| Formula | Case | Theory | Remark | Energy change on segregation from an interstitial site in bulk MoSi2 (negative if energetically favourable) [eV] |
|---|---|---|---|---|
| B interstitial at the coincidence-lattice interface between tetragonal MoSi2(110) and Si-terminated 3C-SiC(111) | minimum-energy interstitial site, 1 solute atom/0.71 nm², supercell matching 4:9 surface cells, rotation θ = 0.1°, ε(SiC) = -2%, -2.3% | DFT (r2SCAN) | not checked against measurements; an idealized interface, with no sites tried inside the SiC | -1.49 |